With optB86b-vdW, we obtain for the Va_Ta⁰ defect (site 2 of 3) in Ta7Nb9 (Pm-3m) (32 atoms per supercell) a mean density of states in a window of roughly ±0.4 eV centred on EF of 1.230 states/eV per atom.
With LDA, we obtain for MnAg7AuCu2 (Cm) a mean density of states in a window of roughly ±0.4 eV centred on EF of 0.314 states/eV per atom, a DOS spin polarization near EF of -14.78 % and a maximum local spin moment of 3.900 μ_B.